CdZn3S2Te2 (Cmm2), +1% strain applied along the [001] axis
functional: DFT-PBE
average volume per atom: 26.4 Å³/atom

TiMoCo2Si2 (P21/m)
functional: DFT-PBE
E_f: -0.68 eV atom⁻¹

AlBN2 (Pmm2), at a pressure of 4.5 GPa
functional: r2SCAN+rVV10
cell length a: 2.734 Å
cell parameter along the b axis: 5.783 Å
lattice parameter c: 4.981 Å
D_calc: 2.775 g/cm^3
mean distance to the closest neighbouring atom: 1.527 Å
shortest N nearest-neighbour distance: 1.403 Å

WMo3S8 (Cm)
functional: GFN1-xTB (tight binding)
remark: doubtful: it relaxed to a cell whose proportions differ from the given one's by over 8%
average volume per atom: 17.4 Å³/atom

CoNiSi4 (C2/m), -3% biaxial strain parallel to (010)
functional: DFT (LDA)
average volume per atom: 11.9 Å³/atom

Bi2FeAlO6 (P4/mmm)
functional: DFT-r2SCAN
total magnetic moment per atom: 0.24 μ_B/atom

InAl2N3 (Cc), +1.5% biaxial strain parallel to (010)
functional: DFT-PBEsol
calculated bandgap: 1.96 eV

MgZn5O6 (P-4m2), +1.5% uniaxial strain along [100]
functional: DFT-PBE
average volume per atom: 12.4 Å³/atom